First-principles data

Q: What does SevenNet-l3i5 (machine-learned potential) give for orthorhombic Hf3Nb2Pt (space group Cmmm) (remark: without LO-TO splitting)?
A: The highest zone-center phonon is 145 cm⁻¹.